First-principles data

| Formula | Space group | Functional | Remark | Result |
|---|---|---|---|---|
| La3Ni2O7 | I4/mmm | r2SCAN+U | - | magnetisation μ0M 0.23 T; Fermi-level spin polarization 100 % |
| K₂AtBr₅ | P1̄, triclinic | HSE | - | computed electronic band gap 2.47 eV |
| Al₆Ni₆La | Immm, orthorhombic | r²SCAN | - | CIELAB lightness L* 77; a* 4; b* value 4; CIELAB chroma 6 |
| C₇H₅CdN₃S₂ | P2₁/c, monoclinic | r2SCAN+rVV10 | - | bulk elastic modulus 16 GPa |
| BiCa | P4/mmm, tetragonal | r2SCAN+rVV10 | - | reflection dip wavelength λ_dip 440 nm; reflectance at the dip 26 % |
| Fe2Rh3Zn | P4/mmm | r²SCAN | - | CIELAB lightness L* 82; a* -1; b* value 1; CIELAB chroma 1 |
| Rh₃Hf₂Ca | P4/mmm, tetragonal | r²SCAN | - | CIELAB lightness L* 70; a* 7; b* value 10; CIELAB chroma 12 |
| MnLaAs₂ | I4/mmm, tetragonal | r²SCAN | - | heat of formation -1.06 eV per atom |
| GaVTi₂ | P4/mmm, tetragonal | r²SCAN | - | ε2 at 0.5 eV excluding the intraband (Drude) term 45; ε2 at 0.75 eV excluding the intraband (Drude) term 38; ε2 at 1 eV excluding the intraband (Drude) term 28; ε2 at 1.25 eV excluding the intraband (Drude) term 24; ε2 at 1.5 eV excluding the intraband (Drude) term 22; ε2 at 2 eV excluding the intraband (Drude) term 23 |
| UCr₂Tl₃Se₆ | C2/m, monoclinic | r2SCAN+rVV10 | - | magnetisation μ0M 0.35 T; Fermi-level spin polarization 100 % |
| Al₄Pd₃IrLa₂ | P4̄m2, tetragonal | r²SCAN | - | unscreened Drude plasma energy 4.05 eV; lowest bare plasma energy over all polarisations 2.74 eV; lowest plasmon energy 13.21 eV; plasmonic figure of merit −ε′/ε″ at 633 nm 0.32; fraction of incident sunlight absorbed by an opaque specimen 36 %; visible light transmittance of a 10 nm film 32 % |
| CrRhTiO6 | P42nm | r2SCAN+U | metallic, and in good metals electrons carry most of the heat | K/G 2.31; longitudinal speed of sound 8.31 km s⁻¹; sound velocity vT (shear mode) 4.35 km s⁻¹; average speed of sound 4.87 km s⁻¹; Debye temperature θD 669 K; glass limit of κ_lat 2.0 W m-1 K-1 |